First-principles data

r²SCAN run on tetragonal Ga3Nb (I4/mmm), +1.5% biaxial (001) strain at constant perpendicular cell length (remark: doubtful) finished: ħω_p,ab = 2.076 eV
GGA-PBEsol run on rock-salt YAs (Fm-3m), -1.5% biaxial strain in the (001) plane (remark: doubtful) finished: ħω_p,ab = 2.674 eV